Calculated properties

The reaction Si-N + HBr → Si-Br + H-N of one molecule with one Si-N bond in Si4O5N2 (amorphous) (at one 1.73 Å bond picked as typical, with the attacked Si bonded to 2 O and 2 N, and the leaving N to 3 Si at angles of 107° and 129° to the bond, before the molecule comes) was studied in r²SCAN+rVV10 (remark: a learned potential made the glass), where its partial charge of the attacked silicon from Bader analysis equals 3.18 e and its leaving N Bader charge equals -2.31 e.
Within PBEsol on HSE06 geometries, Ag on the Ga site (Ag_Ga) in GaAs (charge -1, spin 1/2, about C1 symmetry, nucleus: Ga with 4 As at 2.43 to 2.47 Å, 2.43 Å from the atom with the most spin) (remark: sensitive to the k-mesh; the isotropic part lacks core polarization) is found to have a ⁶⁹Ga isotropic hyperfine coupling of -11.8 MHz and a Ga-69 dipolar hyperfine constant A_dip (A∥ = A_iso + 2A_dip) of 2.14 MHz.
HCN* on Al-terminated NiAl(100) was studied in RPBE//rev-vdW-DF2 (remark: the same calculation in rev-vdW-DF2 missed its lab check), where its adsorption energy E_ads (negative = bound) equals -1.72 eV and its formation energy (gas-phase references: CH4, NH3, H2) equals 1.48 eV.
Within r²SCAN+rVV10, a gain peak (mostly the antisymmetric C-H stretch of CH3 bonded to N) in the infrared difference spectrum (after less before, reacting groups only, field normal to the surface, 20 cm-1 line width) of the step O-Mo(NMe2)3* → O-MoH(NMe2)2* + MeN=CH2 (earlier: Mo(NMe2)4 binds at O-H and loses NMe2 as HNMe2) on α-cristobalite SiO2(101) with a single-silanol density of 4.9 nm⁻² (computational cell 1.6 nm² in area) (remark: such values missed their lab check in r2SCAN+rVV10; the product may have lower forms) is found to have a harmonic wavenumber of 3062 1/cm.
Within r2SCAN, an H atom (neighbours Zn at 1.65 Å (which has 3 O), Ga at 1.80 Å (4 O); nearest O at 2.48 and 2.53 Å) at an O vacancy with one H 4.0 Å away (charge +1; as H on metal; the missing O was bonded to 1 In and 2 Zn; the metals nearest to the vacant site are Zn at 1.8 Å, In at 2.2 Å, Zn at 2.3 Å, In at 2.8 Å and Ga at 3.1 Å) in a-InGaZnO4 model prepared by cooling at 270 K/ps (remark: such values missed their lab check, which had only other elements; a learned potential made the glass; includes a lasting rearrangement of the glass) is found to have a ²H quadrupole coupling constant C_Q of 0.069 MHz and a quadrupolar asymmetry parameter ηQ of 0.16.
The Be-Be pair (Be_Ga–Be_Ga) in GaN (charge -1, spin 1/2, about Cs symmetry, nucleus: Be with 4 N at 1.77 to 1.83 Å, part of the defect, 1.77 Å from the atom with the most spin) was studied in r²SCAN on HSE06 geometries, where its ⁹Be Fermi contact parameter equals 4.80 MHz, its dipolar hyperfine coupling constant T of ⁹Be (A∥ = a_iso + 2T) equals -1.04 MHz, its ⁹Be nuclear quadrupolar coupling constant CQ equals 0.24 MHz and its atomic spin population (Voronoi partitioning) equals -0.008 electrons.
Cr(C2HO4)(H2O)4²⁺ (aq) (octahedral, quartet, ligand bound by 2 carboxyl O, protonated at carboxyl O; ligand, in any protonation state: oxalate) was studied in B3LYP-D4/C-PCM with no outer waters, where its r(O–H) for the most positive H equals 0.983 Å, its zero-point vibrational energy equals 370.0 kJ/mol and its CN of Cr equals 6.
the reaction TaCp2(NH)* + H* → TaCp(NH)* + CpH* on N-terminated ε-TaN(10-11) was studied in optB88-vdW//rev-vdW-DF2 (remark: the same calculation in rev-vdW-DF2 missed its lab check; the barrier may be far too high, as the path may not begin at the reactant's lowest pose; the path's real top is probably higher; only an estimate, as no saddle converged), where its transition-state energy relative to the separately adsorbed reactants equals 2.07 eV.
A Zn atom (with a share of the trapped electrons; neighbours O at 2.01, 2.01 and 2.12 Å; nearest metal Zn at 2.42 Å; 4.44 Å from the defect) at interstitial H (charge -1; as a hydroxyl; nearest metals Zn at 2.5 Å, Ga at 2.7 Å, Zn at 2.7 Å, In at 2.9 Å and In at 2.9 Å) in In-Ga-Zn oxide (amorphous, 2:1:3 metal atomic ratio) was studied in HSE06 on r²SCAN geometries (remark: such values missed their lab check; a learned potential made the glass; it may ionize in a larger cell; metals trap two of the electrons, and in HSE06 such forms are almost never as stable as charge +1; includes a lasting rearrangement of the glass), where its QCC C_Q for Zn-67 equals 26.5 MHz and its quadrupolar asymmetry parameter ηQ equals 0.46.
Within transition-state theory on rev-vdW-DF2//r²SCAN+rVV10, the reaction N-H* + SiBr4 → N-SiBr3* + HBr (first ligand exchange) on β-Si3N4(0001) with NH2 at 6.0 × 10¹⁴ cm⁻² and NH at 6.0 × 10¹⁴ cm⁻² (simulation box cross-sectional area: 1.50 nm2) (remark: r2SCAN+rVV10 missed its lab check on barriers) is found to have a lg(r/s⁻¹) per vacant site for reaction from the gas phase at 100 °C and 1 Torr of 0.1, a lg(r/s⁻¹) per vacant site for reaction from the gas phase at 200 °C and 1 Torr of 0.1, a lg(r/s⁻¹) per vacant site for reaction from the gas phase at 300 °C and 1 Torr of 0.1, a lg(r/s⁻¹) per vacant site for reaction from the gas phase at 400 °C and 1 Torr of 0.2, a base-10 logarithm of the forward reaction rate constant (s⁻¹) from the adsorbed complex at 100 °C of 7.4 and a base-10 logarithm of the forward reaction rate constant (s⁻¹) from the adsorbed complex at 200 °C of 8.4.
Within r²SCAN ΔSCF, an N atom (bonded to 1 B at 1.44 Å and 5 Ti at 2.12 to 2.43 Å; bonded to the added B; in the electrode's outer plane) at interstitial B (1.2 Å outside the electrode's outer plane) in a stack of monoclinic ZrO2(010) between TiN(001) electrodes with 5.5 more O per nm² (remark: atoms' shifts narrowly missed their lab check; one small model of the interface; includes a wider rearrangement of the stack) is found to have a N 1s BE (vs. EF, calibrated to one measured line) of 397.06 eV and a ΔBE of N 1s (reference: mean line inside the electrode, defect absent) of -0.12 eV.
Within RPBE//rev-vdW-DF2, Ru(acac)2 adsorbed on Al-terminated RuAl(100) precovered with 13.6 O per nm² (1.61 nm² cell, acac: acetylacetonate) (remark: the same calculation in rev-vdW-DF2 missed its lab check on clean surfaces; the surface itself rearranges; the layer rearranges into a lower form than its reference; an adsorbed state may be short-lived; the layer has a lower arrangement that the search missed; the search may have missed a lower arrangement of the layer; may include a further rebuilding of the surface; the clean surface was searched harder than the layer) is found to have a ΔΔE_ads vs. clean surface (positive = weaker binding) of 3.50 eV.
cyclo[CH2CH2CHCHCH2CHCHCH] adsorbed on Rh(100) was studied in rev-vdW-DF2 (remark: some starts fell apart, so it may be short-lived), where its Bader charge on the adsorbate (net) equals -0.17 e, its work function change upon adsorption at one adsorbate per 1.16 nm² equals -0.98 eV and its highest harmonic vibrational frequency of the adsorbate equals 3000 1/cm.
A Ga atom (bonded to 4 O; 2.99 Å from the defect) at an O vacancy (charge +2; the missing O was bonded to 3 Ga; nearest metals Ga at 2.1 Å, Ga at 2.4 Å, Ga at 3.0 Å, Ga at 3.1 Å and Ga at 3.6 Å) in amorphous In-Ga-O with In:Ga = 1:5 was studied in r2SCAN (remark: not checked against measurements; a learned potential made the glass; includes a lasting rearrangement of the glass; without the cell's charged background, about 0.2 eV higher per unit of positive charge; with the core hole its sign may differ), where its initial-state gallium 1s core-electron binding energy minus its mean value in the film without defects equals 0.86 eV and its Ga 1s binding energy shift in the initial-state approximation, relative to the same atom without the defect equals 0.38 eV.
EtSH adsorbed on bare monoclinic ZrO2(001) (coverage 0.93 per nm², intact) was studied in r²SCAN+rVV10 (remark: the surface is metastable, as it has a lower form; at best metastable, as a reacted form is lower in r2SCAN+rVV10), where its Bader charge on the adsorbate (net, positive for electron loss) equals 0.06 e and its adsorption-induced change in vacuum level, ΔE_vac equals -0.65 eV.
N2O on clean Pd(111) (undissociated, 0.95 molecules/nm²) was studied in r²SCAN+rVV10, where its E_def(surface) equals 0.02 eV, its E(adsorbate in adsorbed geometry) − E(relaxed free adsorbate) equals 0.00 eV, its E_int between the deformed adsorbate and surface equals -0.43 eV, its nonlocal correlation contribution to the adsorption energy (dispersion) equals -0.18 eV, its zero-point vibrational energy difference upon adsorption equals 0.01 eV and its highest harmonic wavenumber of the adsorbate equals 2314 1/cm.
gaseous Se(vinyl) (name: vinylselenium) was studied in binary-encounter-Bethe (BEB) theory on G0W0 levels//ωB97X-D3(BJ) (remark: not checked against measurements), where its peak position of the electron-impact ionization cross section equals 62 eV.
Within LAK on r²SCAN geometries, a Ga atom (bonded to 4 O; 3.42 Å from the defect) at an O vacancy (charge +2; the missing O was bonded to 1 In and 2 Ga; nearest metals Ga at 1.8 Å, Ga at 2.3 Å, In at 2.5 Å, In at 3.1 Å and In at 3.4 Å) in amorphous In-Ga-O with In:Ga = 1:1 (remark: such values missed their lab check; a learned potential made the glass) is found to have a ⁷¹Ga NMR quadrupolar coupling parameter C_Q of 16.2 MHz.
the abstraction reaction NH2 + Co(acac)2 → NH3 + Co(CH3C(O)CHC(CH2)O)(acac) (gas phase) (acac: acetylacetonate) was studied in PW6B95-D3(BJ)//ωB97X-D3(BJ) (remark: the same calculation in ωB97M-V missed its lab check on transition metals' reaction enthalpies), where its ΔH_rxn at 298 K equals -58.6 kJ/mol.
Within detailed balance with unit sticking on optB88-vdW//rev-vdW-DF2, Al(CH3)I2 adsorbed on θ-CuAl2(101) (Al/Cu-terminated) (remark: the same calculation in rev-vdW-DF2 missed its lab check on binding energies; some starts fell apart, so it may be short-lived) is found to have a log10 of the thermal desorption rate constant k_des in s⁻¹ at 200 °C of -0.1, a log10 of the thermal desorption rate constant k_des in s⁻¹ at 300 °C of 2.9 and a log10 of the thermal desorption rate constant k_des in s⁻¹ at 400 °C of 5.0.
SiH2I2* → SiHI2* + H* on CoSi2(111), Si-terminated, 3.4 acac nm⁻² precoverage (1.49 nm² cell, acac: acetylacetonate) was studied in optB88-vdW//rev-vdW-DF2 (remark: the same calculation in rev-vdW-DF2 missed its lab check on clean surfaces' barriers; the surface itself rearranges; the layer rearranges into a lower form than its reference; the layer has a lower arrangement that the search missed; counts from the reactant's rearranged layer; the top may be too high, as its layer is in a higher form than the reactant's), where its activation barrier relative to the adsorbed reactant equals 0.84 eV.
Within r2SCAN, the Si-O pair (Si_Al–O_i) in sapphire (Al2O3) (charge +1, C1 symmetry, local vibrational mode: the highest of 2, an asymmetric O-O-Si stretch) (remark: its lab check passed, but had no case like this) is found to have a Δω_harm (²⁸Si→³⁰Si at defect Si) of -2.8 1/cm, a change in harmonic vibrational frequency upon ¹⁸O labeling of the ¹⁶O atom of the defect of -36.7 1/cm and a ν_harm(¹⁸O) − ν_harm(¹⁶O) for substitution of one oxygen atom 1.41 Å from the O of the defect of -19.9 1/cm.
Within PBEsol ΔSCF on r²SCAN+rVV10 geometries, an Al atom (bonded to H and 2 C, and to 2 Ru of the surface) of intact adsorbed AlHMe2 on Ru(0001), with a full layer of H in fcc hollows (coverage 0.99 per nm²) (remark: its lab check passed, but had no case like this; its calibration, in a metal, may not carry over; a bond of the surface opens) is found to have an Al 2p3/2 binding energy (referenced to the Fermi level, calibrated to one measured line) of 72.46 eV.
Within optB88-vdW//rev-vdW-DF2, CH2/Ir(111) with 1.9 EtCp nm⁻² preadsorbed (slab area 1.61 × 10⁻¹⁴ cm² per cell) (remark: the same calculation in rev-vdW-DF2 missed its lab check on clean surfaces; an adsorbed state may be short-lived) is found to have a formation energy referenced to gas-phase CH4 and H2 of 0.75 eV.